clean (110) surface of InAs, reaction Te(C2H5)2(g) → TeC2H5* + C2H5* (dissociative adsorption; TeC2H5 goes to the In atom and C2H5 to the As atom) at two bonded surface atoms (bare In and bare As), 1.57 nm² supercell by r²SCAN+rVV10 -> bond distance of the new Te-In bond in the product state 2.76 angstrom, bond distance of the new C-As bond in the product state 1.99 angstrom